First-principles data

1. Nb4 O13 Tl4 (F-43m): DFT (r2SCAN) shear modulus G 75 GPa, Young's modulus of elasticity 192 GPa
2. Cr1 Fe1 O6 Y2 (P21/c): DFT (r2SCAN) shear modulus G 97 GPa, Young's modulus of elasticity 250 GPa
3. Nb1 Te5 (P21/m): r2SCAN+D4 (remark: the magnetic order is undecided) maximum atomic magnetic moment μ_max 0.23 μB, spontaneous magnetization 0.02 T, spin polarization ratio at the Fermi energy (absolute value) 45 %, energy change from FM to the most stable non-FM ordering 0.6 meV per magnetic atom
4. Y5InSe4 (I4/m): r2SCAN+rVV10 formation enthalpy -1.77 eV per atom